RPBE//r²SCAN+rVV10 gives the removal of one surface atom as SiH4(g) on 4H-SiC(000-1) slab whose top C atoms each carry one H, after adsorbing 12.2 H per nm² (0.98 nm² surface cell) (remark: not checked against measurements; a rebuilt layer, which a real surface needn't reach; an upper bound; on the hexagonally stacked one of this polytype's two terraces) a removal energy (at the easiest site found, with any ligands taken from the surface) of 3.11 eV.